First-principles data

compound; functional; remark; result; measured
film of trigonal Si3N4 (10-10) on Ca3PN (110); r²SCAN+rVV10; -; "separation work 2.69 J/m²; d_min (film–substrate) 1.65 Å; interfacial dipole 1.29 eV"; -
film of rhombohedral BaTiO3 (11-20) on CrSBr (001); r²SCAN+rVV10; -; "separation work 0.22 J/m²; d_min (film–substrate) 3.04 Å; interfacial dipole 0.14 eV"; -
film of GaP (110) on Ca3SnO (110); r²SCAN+rVV10; -; "separation work 1.12 J/m²; d_min (film–substrate) 2.73 Å; interfacial dipole 2.10 eV"; -
Cu (111) on top of SiO2 (0001) (quartz structure); r²SCAN+rVV10; this method failed a lab check: a work of adhesion's change between two substrates; "ideal work of separation (W_sep) 0.32 J/m²; work of adhesion Wad (at most 2γ_metal) 0.32 J/m²; θc 146 degrees"; Cu on SiO2: work of adhesion = 0.5 J/m² (1423 K, liquid metal, contact angle)